At the DFT (r2SCAN) level, a Zn atom (bonded to 4 O; 3.48 Å from the defect) at an O vacancy holding one H (charge -1; as H on metal; the missing O was bonded to 1 In and 3 Zn; nearest metals In at 1.4 Å, Zn at 1.8 Å, Zn at 2.1 Å, Zn at 2.7 Å and Zn at 3.3 Å) in amorphous In-Zn mixed oxide with a molar In-to-Zn ratio of 1:3 (remark: not checked against measurements; a learned potential made the glass; it may ionize in a larger cell; metals trap two of the electrons, and in HSE06 such forms are almost never as stable as charge +1; without the cell's charged background, about 0.2 eV higher per unit of positive charge; with the core hole its sign may differ) shows an initial-state Zn 1s core-level shift (CLS) from the mean Zn binding energy in the defect-free film of 0.03 eV and a defect-induced initial-state shift in the Zn 1s binding energy of the same atom of -0.10 eV.

According to rev-vdW-DF2 with spin-orbit coupling, an R-type MoSe2/WSe2 heterobilayer (MoSe2 on top) with AbA CaC stacking (stacking listed bottom to top, anions in uppercase, strained to a common in-plane lattice constant, symmetric dual-gate doping, electronic temperature 300 K, fixed atomic positions) (remark: not checked against measurements) has a fraction of carriers in layer 1 from the bottom at an electron density of 0.3×10¹³ cm⁻² of 0.26, a fraction of carriers in layer 2 from the bottom at an electron density of 0.3×10¹³ cm⁻² of 0.74, a fraction of carriers in layer 1 from the bottom at an electron density of 1×10¹³ cm⁻² of 0.27, a fraction of carriers in layer 2 from the bottom at an electron density of 1×10¹³ cm⁻² of 0.73, a fraction of carriers in layer 1 from the bottom at an electron density of 3×10¹³ cm⁻² of 0.31 and a fraction of carriers in layer 2 from the bottom at an electron density of 3×10¹³ cm⁻² of 0.69.

According to harmonic transition-state theory on rev-vdW-DF2, surface decomposition of CH3NCH2* to CH3NCH* + H* on the Si termination of NbSi2(10-12) (remark: this method missed its lab check on barriers) has a lg(k_fwd/s⁻¹) at 200 °C of 8.0, a lg(k_fwd/s⁻¹) at 300 °C of 8.9, a lg(k_fwd/s⁻¹) at 400 °C of 9.6, a log10 of the reverse reaction rate per site in s⁻¹ at unit coverages and 300 °C of 7.0 and a log10 of the reaction probability per gas-surface collision at 300 °C of 0.0.

According to HSE06 ΔSCF on r²SCAN geometries, an In atom (with a share of the trapped electrons; neighbours O at 2.16, 2.18, 2.23 and 2.32 Å; nearest metal In at 2.94 Å; 2.05 Å from the defect) at an O vacancy (charge 0; the missing O was bonded to 4 In; nearest metals In at 1.7 Å, In at 2.1 Å, In at 2.5 Å, In at 2.6 Å and Ga at 3.8 Å) in amorphous In-Ga oxide (In:Ga = 1:1) (remark: not checked against measurements; a learned potential made the glass; includes a lasting rearrangement of the glass) has an In 3d chemical shift in binding energy, referenced to the average of all In sites in the defect-free film of -0.48 eV.

According to r²SCAN+rVV10, interstitial C in wurtzite CdS in P63mc (remark: the spin is unsure; a lower state may be missing) has an on-site magnetic moment of C in the +1 charge state, integrated over the PAW sphere of 0.23 μ_B and an on-site magnetic moment of C in the 0 charge state, integrated over the PAW sphere of 0.61 μ_B.

According to HSE06 on r²SCAN geometries, a Ga atom (neighbours O at 1.82, 1.85, 1.86 and 1.89 Å; nearest metal Ga at 3.14 Å; 4.35 Å from the defect) at an O vacancy (charge +1; the missing O was bonded to 1 In and 2 Ga; nearest metals In at 1.2 Å, Ga at 2.6 Å, Ga at 3.1 Å, Ga at 3.3 Å and Zn at 3.4 Å) in amorphous indium gallium zinc oxide with an atomic ratio of In:Ga:Zn = 1:4:1 (remark: not checked against measurements; a learned potential made the glass; this method's Ga and In couplings were 30 to 70% too small in two measured radicals; the isotropic part lacks core polarization; this form is never the stable one in HSE06) has an A_iso(⁶⁹Ga) of 38.7 MHz, a gallium-69 principal hyperfine value of least magnitude of 35.7 MHz, a principal ⁶⁹Ga HFCC (middle in magnitude) of 36.2 MHz and a ⁶⁹Ga hyperfine principal value (largest in magnitude) of 44.3 MHz.

According to ωB97X-D3(BJ), the product complex of the gas-phase reaction Al(CH3CH(CH3)O)(CH3)2 + Si(OOH)(OSiH3)3 → Al(OOSi(OSiH3)3)(CH3)2 + CH3CH(CH3)OH (singlet; second reactant: a molecular model of a hydroperoxide; surface modeled: silica) has a distance between the Al and O atoms whose bond is broken in the reaction of 1.96 angstrom, an Al-O Mayer bond order (bond broken by the reaction) of 0.54, a distance between the H and O atoms whose bond is broken in the reaction of 2.46 angstrom, a H-O Mayer bond order (bond broken by the reaction) of 0.00, a distance between the Al and O atoms that become bonded in the reaction of 1.82 angstrom and a Mayer bond order of the new Al–O bond made by the reaction of 0.76.

According to DFT (r2SCAN), (O2)_i in amorphous In–Ga–Zn–O (In:Ga:Zn = 1:1:4) (void-adjacent site whose q = 0 configuration is triplet O2 bound end-on to Zn, O–Zn = 2.30 Å, distal O not metal-bound) (remark: a learned potential made the glass; not checked against measurements, and a related check on crystals missed; one site in one model; includes a lasting rearrangement of the glass) has an effective U of the defect of 0.29 eV.

According to rev-vdW-DF2//r²SCAN+rVV10, MeCHO adsorbed on Si(100)-(2×1), with one H on each dimer atom (coverage 0.85 per nm², reacted: C2H5O (with H from the surface, on Si)) (remark: not checked against measurements; other products may be lower) has an energy change on reactive adsorption of the gas-phase molecule (negative if exothermic) of -1.69 eV.

According to transition-state theory on r²SCAN+rVV10, tricarbonyl(trimethylenemethane)ruthenium adsorbed on a full inhibitor layer of acetylacetone (enol) (bound by Hacac → C5H7O2* + ½ H2; 2.7 per nm²), less one molecule per cell, on clean Co(0001) surface (1.47 nm² surface unit cell) (remark: not checked against measurements; the inhibitors move aside, over an unknown barrier; with estimated vibrations) has an Arrhenius activation energy E_a,des for desorption of the intact molecule, T = 250 °C of 2.16 eV, a log10(A_des / s⁻¹) for molecular desorption at 250 °C of 18.2, a log10 of the molecular desorption rate constant in s⁻¹ at 150 °C of -7.6, a log10 of the molecular desorption rate constant in s⁻¹ at 250 °C of -2.7 and a log10 of the molecular desorption rate constant in s⁻¹ at 350 °C of 0.7.

According to rev-vdW-DF2, IrSi(011) (Si termination, axes b < a < c) with a CHC adlayer (1.57 nm² surface supercell) (remark: not checked against measurements; the surface itself rearranges; lies above a mixture of thinner and denser layers in rev-vdW-DF2) has an average formation energy per adsorbate with respect to CH4 and H2 gases, 6.4 adsorbates/nm² of 3.63 eV and an average formation energy per adsorbate with respect to CH4 and H2 gases, 11.4 adsorbates/nm² of 3.97 eV.

At the harmonic transition-state theory on optB88-vdW//rev-vdW-DF2 level, the reaction SiH2OC(CH3)(CHC(CH3)(O))* → SiHOC(CH3)(CHC(CH3)(O))* + H* on Mo(110) (remark: the same calculation in rev-vdW-DF2 missed its lab check on barriers) shows a lg(k_fwd/s⁻¹) at 200 °C of 12.3, a lg(k_fwd/s⁻¹) at 300 °C of 12.5, a lg(k_fwd/s⁻¹) at 400 °C of 12.6 and a log10 of the reverse reaction rate per site in s⁻¹ at unit coverages and 300 °C of 10.1.

According to unimolecular rate theory on r²SCAN-D4//PBE0-D3(BJ), gaseous ZnBr2 (10 Pa in N2 diluent (100 Pa)) (remark: the same calculation in ωB97M-V missed its lab check on main-group rates) has a log10 of the upper limit to the total single-step unimolecular decomposition rate in s⁻¹ at 100 °C of -39.9, a log10 of the upper limit to the total single-step unimolecular decomposition rate in s⁻¹ at 200 °C of -29.2, a log10 of the upper limit to the total single-step unimolecular decomposition rate in s⁻¹ at 300 °C of -22.3 and a log10 of the upper limit to the total single-step unimolecular decomposition rate in s⁻¹ at 400 °C of -17.5.

According to r²SCAN+rVV10, a free-standing (112) film of 8 cation layers cut from tetragonal (P42/nmc) ZrO2 (indexed on a 3.6 × 3.6 × 5.2 Å cell, with 2 H2O taken up on each face per 37 Å² cell) (remark: not checked against measurements; it may have no barrier to the lower form; sensitive to the arrangement of H; only metastable; the k-mesh can miss a band edge) has an E_ea relative to the bulk conduction-band edge (mean of both sides) of 2.40 eV.

According to DFT (r2SCAN), W_i migration in GaN (path: the lowest for long-range travel within one plane, charge +3) (remark: the supercell may bias an open shell's anisotropy; not checked against measurements) has a dE_m/dε for in-plane biaxial strain, (001) plane (ε > 0 in tension) of -67 meV/%, a (∂E_m/∂ε)_min over orientations, uniaxial stress along [100], tension positive of -75 meV/% and a max. dE_m/dε over orientations (uniaxial stress ∥ [100], tensile ε > 0) of 48 meV/%.

At the DFT (r2SCAN) level, a platinum-for-aluminum substitution in AlN (defect charge of -3) shows a Bader charge on a single N atom at 2.1 Å from the defect centre of -2.10 e, a Bader charge on a single N atom at 2.2 Å from the defect centre of -2.17 e, a Bader charge on a single Al atom at 2.4 Å from the defect centre of 2.40 e, a mean Bader charge per atom for 2 N atoms lying 2.5 Å from the defect center of -2.26 e, a mean Bader charge per atom for 2 Al atoms lying 2.7 Å from the defect center of 2.40 e and a mean Bader charge per atom for 2 Al atoms lying 3.0 Å from the defect center of 2.40 e.

According to DFT (PBEsol), rhombohedral GaInZnO4 in R3m, rhombohedral (modeled as an ordered crystal) has an on-site spring constant k_min of indium in the most compliant direction of 9.6 eV/Å², an on-site IFC of In (intermediate axis) of 18.4 eV/Å² and an In self-force constant along the stiffest principal axis of 18.4 eV/Å².

At the r²SCAN+rVV10 on rescaled rev-vdW-DF2 geometries level, one bromine atom substituting for silicon in the uppermost plane of the silicon-terminated (112) face of tetragonal WSi2 (Br moves off-site on relaxation) (remark: the same calculation in rev-vdW-DF2 missed its lab check on pure metals) shows a formation energy of substitutional Br on the Si site relative to HBr(g) − 1/2 H2(g) and Si(s) of -0.63 eV and a solute segregation energy (zero at the corresponding site 4.4 Å deep, negative where this site is more stable) of -5.07 eV.

According to transition-state theory with Eckart tunneling on PW6B95-D3(BJ)//ωB97X-D3(BJ), the gas-phase reaction Ru(chd)(CO)2 + Si(OH)(CH3)(OSiH3)2 → RuH(OSi(CH3)(OSiH3)2)(chd)(CO)2 (second reactant: a molecular model of a silanol beside a methyl; surface modeled: a low-k organosilicate; chd: 1,3-cyclohexadiene) (remark: not checked against measurements; part of the path wasn't followed, so the barrier may be higher) has a log10 k at 100 °C (high-pressure limit, k in cm³ molecule⁻¹ s⁻¹) of -27.1, a log10 k at 200 °C (high-pressure limit, k in cm³ molecule⁻¹ s⁻¹) of -25.1, a log10 k at 300 °C (high-pressure limit, k in cm³ molecule⁻¹ s⁻¹) of -23.8 and a log10 k at 400 °C (high-pressure limit, k in cm³ molecule⁻¹ s⁻¹) of -22.8.

According to r²SCAN+rVV10, a free-standing (112) film of 8 cation layers cut from tetragonal (P42/nmc) HfO2 (indexed on a 3.6 × 3.6 × 5.2 Å cell, with 1 × (O replaced by 2 F) on each face per 36 Å² cell) (remark: not checked against measurements; it may have no barrier to the lower form; only metastable; the k-mesh can miss a band edge) has an IP (average of both sides) of 8.68 eV, a depth of the conduction band minimum below the vacuum level, averaged over both faces of 3.82 eV and a computed band gap (counting any surface states) of 4.86 eV.

According to transition-state theory on rev-vdW-DF2//r²SCAN+rVV10, bis(ethylcyclopentadienyl)ruthenium adsorbed on a full inhibitor layer of (dimethylamino)trimethylsilane (bound by SiMe3(NMe2) + H* → SiC3H9* + C2H7N; 2.7 per nm²), less one molecule per cell, on amorphous Al2O3 with 7.2×10¹⁴ OH/cm² (1.11 nm² surface unit cell) (remark: not checked against measurements; one patch of a glass that a learned potential made; the slab has a lower form; with estimated vibrations) has an Arrhenius activation energy E_a,des for desorption of the intact molecule, T = 250 °C of 0.72 eV, a log10 of the molecular desorption rate constant in s⁻¹ at 150 °C of 9.6, a log10 of the molecular desorption rate constant in s⁻¹ at 250 °C of 11.3 and a log10 of the molecular desorption rate constant in s⁻¹ at 350 °C of 12.4.

At the TASK on r²SCAN+rVV10 geometries level, the Ru(0001)/P21/c-ZrO2(001)/Ru(0001) heterostructure in short circuit (8 cation planes thick, clamped to the polar phase's lattice, twofold axis a along the polar phase's long axis, hcp Ru strained to fit the film, abrupt single-domain model) (remark: not checked against measurements; the electrode is strained by up to 5.5%) shows a strength of the electric field in the film perpendicular to its plane of 0.0 MV/cm.

According to ωB97M-V//ωB97X-D3(BJ), the gas-phase dissociation TiCpMe2⁻ → TiMe2 + Cp⁻ (remark: not checked against measurements) has a reaction energy for dissociation at 0 K of 2.95 eV.

According to DFT (PBEsol), cubic NiSbS in P213, cubic (r2SCAN-relaxed structure) has a ballistic conductance per unit area across the (001) plane of 0.297 ×10¹⁵ S/m², a ballistic conductance per unit area across the (110) plane of 0.278 ×10¹⁵ S/m² and a ballistic conductance per unit area across the (111) plane of 0.279 ×10¹⁵ S/m².